formula; space group; case; functional; Q_Bader(Ba), q = 0 [e]
rock-salt PbSe; Fm-3m; Ba on Pb's site; r²SCAN+rVV10; 1.40